compound; case; theory; remark; Zn 1s binding energy shift in the initial-state approximation, relative to the Zn mean in the pristine film [eV]; initial-state chemical shift of the Zn 1s XPS binding energy from the same atom's defect-free value [eV]
a-InGaZnO4; "Zn atom (bonded to 5 O; 2.47 Å from the defect) at interstitial H (charge -1; as a hydroxyl; nearest metals Zn at 2.5 Å, Zn at 2.5 Å, Ga at 2.7 Å, In at 2.9 Å and Ga at 3.0 Å)"; r²SCAN; "not checked against measurements; a learned potential made the glass; it may ionize in a larger cell; metals trap two of the electrons, and in HSE06 such forms are almost never as stable as charge +1; without the cell's charged background, about 0.2 eV higher per unit of positive charge; with the core hole its sign may differ"; 0.10; 0.02